Calculated properties

| Crystal | Method | Remark | Result |
|---|---|---|---|
| WS2/SnSe2 vdW heterojunction | r2SCAN+rVV10 with HSE06 band edges | - | electron barrier from SnSe2 into WS2 1.23 eV |
| TiNBr/HfSe3 vdW heterojunction | r2SCAN+rVV10 with HSE06 band edges | unreliable, as it has next to no gap | electron barrier from HfSe3 into TiNBr -0.739 eV |
| ZrNBr on SiH | r2SCAN+rVV10 with HSE06 band edges | - | electron barrier from SiH into ZrNBr -1.77 eV |
| HfS2/HfNI vdW heterojunction | r2SCAN+rVV10 with HSE06 band edges | - | electron barrier from HfNI into HfS2 -1.01 eV |
| PtTeS/MoTeSe vdW heterojunction | r2SCAN+rVV10 with HSE06 band edges | - | electron barrier from MoTeSe into PtTeS -0.915 eV |
| Mg(OH)2 on WSe2 | r2SCAN+rVV10 with HSE06 band edges | - | electron barrier from WSe2 into Mg(OH)2 2.57 eV |
| In2Se3-tet/GaS vdW heterojunction | r2SCAN+rVV10 with HSE06 band edges | - | electron barrier from GaS into In2Se3-tet -0.460 eV |
| WTeS/HfSe2 vdW heterojunction | r2SCAN+rVV10 with HSE06 band edges | - | electron barrier from HfSe2 into WTeS 0.364 eV |
| CaFI on WTeSe | r2SCAN+rVV10 with HSE06 band edges | - | electron barrier from WTeSe into CaFI 2.09 eV |
| phosphorene/GeSe vdW heterojunction | r2SCAN+rVV10 with HSE06 band edges | - | electron barrier from GeSe into phosphorene -0.617 eV |
| MoxW1−xTe2 (x = 0.5)/SiH vdW heterojunction | r2SCAN+rVV10 with HSE06 band edges | - | electron barrier from SiH into Mo0.5W0.5Te2 -0.969 eV |
| CH/HgI2 vdW heterojunction | r2SCAN+rVV10 with HSE06 band edges | - | electron barrier from HgI2 into CH 2.85 eV |